First-principles data

Calculations on a neutral Se monovacancy (next to 2 Sn and 1 Zr) in ZrSnS2Se2 (space group Cc, no. 9) (24-atom cell, from the pure elements) with DFT-LDA (remark: doubtful: it includes the strain energy of another functional's geometry) yield a formation energy E_f of 0.92 eV.
With optB88-vdW, we obtain for a neutral Ga monovacancy (5-fold site) in LaIrPdGa2 (space group P4/nmm, no. 129) (30-atom cell, from the pure elements) (remark: doubtful: it includes the strain energy of another functional's geometry) a formation energy E_f of 1.02 eV.
With PET-MAD-S 1.6 (machine-learned potential), we obtain for a neutral vanadium monovacancy in VRu2Zn (space group Fm-3m, no. 225) (32-atom cell, from the pure elements) a formation energy E_f of 4.82 eV.
With mBEEF, we obtain for a neutral interstitial H atom in Zr6RhSb2 (space group P31m, no. 157) (27-atom cell, from the pure elements) (remark: doubtful: it includes the strain energy of another functional's geometry) a formation energy E_f of -0.49 eV.
Calculations on a neutral Zr-on-Y antisite defect in YZrB4 (space group P6/mmm, no. 191) (24-atom cell, from the pure elements) with GGA-PBEsol yield a formation energy E_f of -1.14 eV.
Calculations on a neutral In-on-As antisite defect (next to 4 In) in In7GaP6As2 (space group Pm, no. 6) (32-atom cell, from the pure elements) with GGA-PBEsol (remark: doubtful) yield a formation energy E_f of 2.01 eV.
With r2SCAN+SOC, we obtain for a neutral Pt-on-Hf antisite in a sheet of HfPtSe2Te2 (36-atom cell, from the pure elements) (remark: doubtful: it includes the strain energy of another functional's geometry) a formation energy E_f of 2.46 eV.
With GGA-PBEsol, we obtain for a neutral In monovacancy in LaInAl (space group Pnma, no. 62) (24-atom cell, from the pure elements) a formation energy E_f of 2.05 eV.
With GGA-PBEsol, we obtain for a neutral Ge vacancy (4-fold site) in Sr2Cu4AlGe3 (space group P-4m2) (30-atom cell, from the pure elements) a formation energy E_f of 2.32 eV.
Calculations on a neutral Te monovacancy (site 2 of 3) in MgZn5S3Te3 (space group P3m1, no. 156) (36-atom cell, from the pure elements) with vdW-DF-cx (remark: doubtful: it includes the strain energy of another functional's geometry) yield a formation energy E_f of 2.35 eV.
With HSE, we obtain for a neutral native Y interstitial in CaYZn4 (space group Immm, no. 71) (24-atom cell, from the pure elements) (remark: doubtful: it includes the strain energy of another functional's geometry) a formation energy E_f of 2.44 eV.
Calculations on a neutral native S interstitial in BeCdSSe (space group P3m1, no. 156) (36-atom cell, from the pure elements) with r²SCAN yield a formation energy E_f of 0.11 eV.
With DFT-LDA, we obtain for a neutral Zn-on-Ag antisite defect in Y5AgZn2 (space group Fmmm, no. 69) (32-atom cell, from the pure elements) (remark: doubtful: it includes the strain energy of another functional's geometry) a formation energy E_f of 0.14 eV.
With r²SCAN, we obtain for a neutral Fe vacancy (site 2 of 4) in MgSc3Fe8 (space group R3m) (36-atom cell, from the pure elements) (remark: doubtful: it includes the strain energy of another functional's geometry) a formation energy E_f of 2.30 eV.
With r2SCAN+rVV10, we obtain for a neutral Br monovacancy (site 2 of 2) in Fr4AuBr3 (space group Cmmm, no. 65) (32-atom cell, from the pure elements) a formation energy E_f of 4.36 eV.
With PET-MAD-S 1.6+D3(BJ) (machine-learned potential), we obtain for a neutral Sb-on-Ga antisite defect (3-fold site) in Ga2B5P6Sb (space group R3m, no. 160) (42-atom cell, from the pure elements) a formation energy E_f of 2.82 eV.
With GGA-PBEsol, we obtain for a neutral native Ba interstitial in Na2Ba2UO2S4 (space group P-1, no. 2) (44-atom cell, from the pure elements) a formation energy E_f of -1.86 eV.
Calculations on a neutral Se monovacancy (next to 2 Cd, 1 Mg and 1 Zn) in MgCdZnSe3 (space group Cm, no. 8) (36-atom cell, from the pure elements) with GGA-PBEsol yield a formation energy E_f of 2.82 eV.
With HSE, we obtain for a neutral Sb monovacancy in K2NaSbO4 (space group I-4, no. 82) (32-atom cell, from the pure elements) (remark: doubtful: it includes the strain energy of another functional's geometry) a formation energy E_f of 12.29 eV.
With GGA-PBEsol, we obtain for a neutral Sc-on-Fe antisite defect in Sc2Mn3Fe (space group P6_3/mmc, no. 194) (36-atom cell, from the pure elements) a formation energy E_f of 1.87 eV.
Calculations on a neutral Ag monovacancy in AuAgS4 (space group P2/c, no. 13) (24-atom cell, from the pure elements) with MACE-MPA-0 (machine-learned potential) (remark: doubtful: it relaxed to a cell whose proportions differ from the given one's by over 8%) yield a formation energy E_f of 0.26 eV.
Calculations on a neutral Pt monovacancy (site 1 of 3) in Pt5AgZn6 (space group Cmmm, no. 65) (36-atom cell, from the pure elements) with PET-MAD-S 1.6 (machine-learned potential) yield a formation energy E_f of 1.70 eV.
With SevenNet-0 (machine-learned potential), we obtain for a neutral Ni-on-Fe antisite defect in FeNi7 (space group P4/mmm, no. 123) (32-atom cell, Ni-rich) a formation energy E_f of 0.05 eV.
With r2SCAN+rVV10, we obtain for a neutral Al-on-Sb antisite defect (site 1 of 6) in ordered Ga0.5Al0.5Sb (space group Pmm2, no. 25) (24-atom cell, from the pure elements) (remark: doubtful: it includes the strain energy of another functional's geometry) a formation energy E_f of 2.16 eV.
Calculations on a neutral C monovacancy (next to 6 Ta) in HfTa2VC3 (space group R3m, no. 160) (28-atom cell, from the pure elements) with DFT-LDA (remark: doubtful: it includes the strain energy of another functional's geometry) yield a formation energy E_f of 0.59 eV.
With MACE-MPA-0 (machine-learned potential), we obtain for a neutral O monovacancy (next to 1 Cd, 1 Mg and 2 Sn) in Mg3CdSn2O8 (space group C2/m, no. 12) (28-atom cell, from the pure elements) a formation energy E_f of 4.91 eV.
Calculations on a neutral Ga monovacancy (site 5 of 5) in In2Ga5As5Sb2 (space group Cm, no. 8) (42-atom cell, from the pure elements) with r2SCAN+rVV10 (remark: doubtful: it includes the strain energy of another functional's geometry) yield a formation energy E_f of 2.15 eV.
Calculations on a neutral Sn monovacancy in CdZnSnSe4 (space group I-4, no. 82) (35-atom cell, from the pure elements) with r2SCAN+D3(BJ)-ATM yield a formation energy E_f of 4.23 eV.
Calculations on a neutral Ba monovacancy (4-fold site) in Ba3Ga2 (space group P4/mbm, no. 127) (30-atom cell, Ba-rich) with HSE (remark: doubtful: it includes the strain energy of another functional's geometry) yield a formation energy E_f of 1.04 eV.
With r2SCAN+D3(BJ)-ATM, we obtain for a neutral Pt monovacancy (site 1 of 5) in VPt14Zn (space group P4/mmm, no. 123) (32-atom cell, from the pure elements) a formation energy E_f of 0.63 eV.
With r²SCAN, we obtain for a neutral Mg-on-Zr antisite defect in Mg2ZrO4 (space group Fd-3m, no. 227) (28-atom cell, from the pure elements) a formation energy E_f of 7.92 eV.
With PET-OMat-S+D3(BJ) (machine-learned potential), we obtain for a neutral Se-on-S antisite defect (site 3 of 4) in ordered ZnS0.5Se0.5 (space group Pm, no. 6) (32-atom cell, from the pure elements) a formation energy E_f of 0.45 eV.